Computed values

formula  symmetry  case  method  result  observed
Fe2CoNi  P4/mmm, tetragonal  -  r2SCAN with spin-orbit coupling in second variation  orbital moment of the most magnetic atom in r2SCAN 0.047 μB  -
YTi15O24  R-3, rhombohedral  transition: Curie  HSE06 fit to orders  Curie-Weiss temperature by the fit to orders in HSE06 22 K  -
GeTeS4  P63/mmc, hexagonal  -  r2SCAN+rVV10  density 4.16 g/cm³; energy above competing phases 257 meV/atom; cohesive energy 3.09 eV/atom; states at Fermi level 0.14 per eV per atom  -
K3Na2Hf3Ti4Te14  P-3m1, trigonal  -  r²SCAN  density 5.69 g/cm³; energy above competing phases 41 meV/atom; cohesive energy 3.87 eV/atom; states at Fermi level 0.41 per eV per atom  -
NiPd3Cu4  Im-3m, cubic  double counting: fixed, bands: r2scan, kelvin: 600  r2SCAN+DMFT at 600 K with a fixed double counting  magnetic ions' share of the states at the poorer edge of the gap by DMFT, taken as 0 if there is no gap or a wide band sets it 0.00 %  -
Cu5ScO4  Pc, monoclinic  -  r²SCAN  density 6.19 g/cm³; energy above competing phases 58 meV/atom; cohesive energy 4.78 eV/atom; states at Fermi level 0.12 per eV per atom  -
Mo3Cr  P4/nmm, tetragonal  (110) facet  r²SCAN  work function 4.58 eV  -
Mn4OsIr2Ga  I-4m2  -  r²SCAN  largest atomic moment 3.60 μB; magnetisation 0.00 T; size of the spin polarisation at Fermi level 0.00 %; lead of parallel spins over the best other order -202 meV per magnetic atom  -
V5Ru2Pt3  P4/mmm, tetragonal  -  r²SCAN  density 12.30 g/cm³; energy above competing phases 103 meV/atom; cohesive energy 5.73 eV/atom; states at Fermi level 0.78 per eV per atom  -
ordered Mn3Ge0.5Si0.5  P4/mmm, tetragonal  (113) facet  r²SCAN  surface energy 1.77 J/m2  -
Ca3IrO5  P4/mmm, tetragonal  -  r²SCAN  net magnetic moment 0.00 μB/atom  -
rock salt tin antimonide  Fm-3m, cubic  -  r2SCAN+rVV10  density 7.02 g/cm³; energy above competing phases 6 meV/atom; cohesive energy 3.14 eV/atom; states at Fermi level 0.37 per eV per atom  density = 6.94 g/cm³ (B1)